Simulation summary

compound, symmetry, theory, remark, result
TaMoN, Cm, DFT-r2SCAN, -, density of states within about 0.4 eV of the Fermi level 0.545 states/eV per atom
tetragonal MnSr₂Ge₂OS₆, No. 113, DFT-r2SCAN, not the ground state, largest spin moment on one atom 4.339 μB
Ge4RuP4, P1, PET-OMat-S (machine-learned potential), -, volume 18.6 Å³/atom
MoAl12, Im-3, optB86b-vdW, doubtful, density of states within about 0.4 eV of the Fermi level 0.323 states/eV per atom